Computed values

Crystal	Symmetry	Functional	Formation energy [eV/atom]
thenardite-type cadmium orthosilicate	-	r2SCAN+rVV10	-2.12
LuSI	R-3m	PBE	-1.70